Calculated properties

| crystal | system | method | Si-Si Wiberg bond order (bond to the leaving group) | intrinsic atomic orbital charge on the central Si [e] | intrinsic atomic orbital charge on the leaving Si [e] |
|---|---|---|---|---|---|
| the second transition state in the aqueous cleavage of the Si-Si bond of Si(OH)3-Si(SiH3)(GeH3)2 (a cluster model of SiGe) by HF | 3 further explicit waters, etchant at 1 mol/L, associative path; at this point: Si-Si breaks | ωB97M-V/SMD//B3LYP-D4 | 0.26 | 1.90 | -0.45 |
| the second transition state in the aqueous cleavage of the Si-Si bond of Si(OH)3-SiH2SiH3 (a cluster model of silicon) by F⁻ | 3 further explicit waters, etchant at 1 mol/L, associative path; at this point: Si-Si breaks | ωB97M-V/SMD//B3LYP-D4 | 0.33 | 1.86 | -0.30 |